First-principles data

1. a-SiO2 (4.1 OH/nm²), etch step (*O)2SiCl2 + HCl(g) → (*O)SiCl3 + *OH (HCl breaking the Si-O back bond; once the site has reacted with 1 HCl), at the Si that starts bonded to O at 1.60, O at 1.61, Cl at 2.03 and Cl at 2.04 Å, whose 1.61 Å bond breaks, 1.45 nm² cell: RPBE//r2SCAN+rVV10 (remark: r2SCAN+rVV10 missed its lab check on barriers; one patch of a glass that a learned potential made; one site of one small amorphous model; the surface is metastable, as it has a lower form) activation barrier (from the adsorbed state) 1.50 eV, transition-state energy (relative to the separated reactants) 1.49 eV, reverse barrier 1.56 eV
2. otherwise H-covered Si(001)-2×1 with rebonded SB steps, reaction Si3H8(g) → SiH(SiH3)2* + H* (dissociative adsorption) at the two atoms of the upper terrace's last dimer (bare Si and bare Si), 4.73 nm² cell: rev-vdW-DF2//r2SCAN+rVV10 (remark: r2SCAN+rVV10 missed its lab check on barriers) activation barrier (from the adsorbed state) 0.26 eV, transition-state energy (relative to the separated reactants) -0.26 eV, reverse barrier 2.09 eV, overall barrier (largest rise from any state to a later one) 0.26 eV